Calculated properties

Within r²SCAN+rVV10, Al4Sb3As (R-3m) is found to have a V/N of 21.9 Å³/atom.
B5N3Sb2 (Imm2) was studied in PET-MAD-S 1.6 (machine-learned potential), where its V/N equals 10.8 Å³/atom.
Within WC, NaPbSb (F-43m) is found to have a V/N of 33.8 Å³/atom.
Within PBEsol, ScInN2 (P4/nmm) is found to have a V/N of 11.9 Å³/atom.
FeAlH6 (R-3) was studied in r2SCAN, where its V/N equals 7.2 Å³/atom.
AlNbO4 (I-4m2) (started as Imm2) was studied in r2SCAN, where its V/N equals 11.4 Å³/atom.
Within mBEEF, Rh2ZnIn (P4/mmm) (biaxial ε∥ = +1%, (110) plane) is found to have a V/N of 15.0 Å³/atom.
Pb2Si3 (R-3m) was studied in BEEF-vdW, where its V/N equals 29.0 Å³/atom.
Within MS-B86bl, chalcopyrite magnesium germanium arsenide (P = 1.5 GPa) is found to have a V/N of 24.6 Å³/atom.
Within PET-OMat-S (machine-learned potential), Ba2MnZn2As2O2 (I4/mmm) (biaxial ε∥ = +0.5%, (001) plane) is found to have a V/N of 20.3 Å³/atom.
Within HSE06+D3(BJ), BiN2F5 (Immm) is found to have a V/N of 18.3 Å³/atom.
Within GFN1-xTB (tight binding), SiGe (P21) is found to have a V/N of 21.3 Å³/atom.
FrK3I4 (Cmmm) was studied in rev-vdW-DF2, where its V/N equals 47.7 Å³/atom.
Hg3ZnSeTe3 (Pmm2) (+1.6% biaxial strain in the (001) plane) was studied in Stillinger-Weber (force field), where its V/N equals 31.3 Å³/atom.
Within PET-MAD-S 1.6+D3(BJ) (machine-learned potential), Mg2Zn3Se4Te (Imm2) is found to have a V/N of 24.9 Å³/atom.
V2CGe MAX phase was studied in SevenNet-0 (machine-learned potential), where its V/N equals 11.9 Å³/atom.